Simulation summary

Compound	Symmetry	System	Theory	Remark	E_f [eV]
Ge5Si	Cm	V_Si× center, 30-atom host supercell, Ge-rich regime	PBE	-	2.45
AlCu	R-3m	V_Al× center, 32-atom host supercell, Al-rich regime	PBEsol	-	1.25
Ni2CuInSb	P3m1	In_Sb× center, 30-atom cell, μi = μi(pure element)	PET-OMAD-S (machine-learned potential)	-	0.17
Ti3Co3GeSi2	P31m	neutral Si vacancy, 27-atom cell, from the pure elements	PBEsol	doubtful: it includes the strain energy of another functional's geometry	3.85
In4Al4As3Sb5	Cm	In_Sb× center (site 3 of 5), 48-atom cell, μi = μi(pure element)	r²SCAN+D4	doubtful: it includes the strain energy of another functional's geometry	2.44
SnSi7C6Ge2	Pm	V_C× center (site 5 of 6), 32-atom cell, μi = μi(pure element)	PBEsol	-	1.93
PtTe	R-3m	Te_i× center, 28-atom host supercell, Te-rich regime	PBEsol	-	1.26
WMoS3Se	P3m1	V_S× center (site 2 of 6), 36-atom cell, μi = μi(pure element)	MACE-MPA-0+D3(BJ) (machine-learned potential)	-	3.60
KLiAgI3	Pmm2	V_Li× center, 24-atom cell, μi = μi(pure element)	SevenNet-l3i5+D3(BJ) (machine-learned potential)	-	2.24
Sn5SiGe6	P3m1	V_Ge× center (site 4 of 6), 36-atom cell, μi = μi(pure element)	PBE	doubtful: it includes the strain energy of another functional's geometry	0.53
SrCa3Mg8	P3m1	V_Ca× center (next to 4 Ca and 12 Mg), 36-atom cell, μi = μi(pure element)	PET-OMAD-S (machine-learned potential)	-	1.58
Na2LiRh3O6	C2/m	V_Na× center, 36-atom cell, μi = μi(pure element)	r²SCAN+D3(BJ)	doubtful: it includes the strain energy of another functional's geometry	2.88
Ga6P5As	Pmm2	As_P× center (site 3 of 3), 24-atom cell, μi = μi(pure element)	PBEsol	doubtful: it includes the strain energy of another functional's geometry	0.14
SiC	C2/m	V_Si× center (4-fold site), 48-atom host supercell, Si-rich regime	WC	doubtful: it includes the strain energy of another functional's geometry	2.40
In2GaAlO6	P-6m2	Cu_i× center, 30-atom cell, μi = μi(pure element)	PBE	doubtful: it includes the strain energy of another functional's geometry	4.39
In2Al5AsSb6	P1	In_i× center, 28-atom cell, μi = μi(pure element)	LDA	doubtful: it includes the strain energy of another functional's geometry	1.92
Ba2Ta2O7	Imma	Cu_i× center, 44-atom cell, μi = μi(pure element)	TPSS	doubtful: it includes the strain energy of another functional's geometry	3.31
CdAl2SnO6	P-3m1	V_O× center (next to 1 Al), 30-atom cell, μi = μi(pure element)	r2SCAN	doubtful: it includes the strain energy of another functional's geometry	2.75
cubic Sc2O3	-	V_Sc× center (site 1 of 2), 40-atom host supercell, Sc-rich regime	PBE	doubtful: it includes the strain energy of another functional's geometry	13.60
NaAgCl2	P2/m	V_Cl× center (site 3 of 4), 24-atom cell, μi = μi(pure element)	PET-OMat-S (machine-learned potential)	-	2.76
face-centered cubic Pd	-	H_i× center, 27-atom cell, μi = μi(pure element)	r2SCAN	doubtful: it includes the strain energy of another functional's geometry	0.00
In5AlN6	P3m1	Al_i× center, 36-atom cell, μi = μi(pure element)	SevenNet-0 (machine-learned potential)	-	2.18
InBAl2Sb4	Pmm2	neutral B vacancy, 32-atom cell, from the pure elements	revPBE+D3(BJ)	doubtful: it includes the strain energy of another functional's geometry	-0.14
Mg4SnSiO8	F-43m	H_i× center, 28-atom cell, μi = μi(pure element)	PBE	-	2.12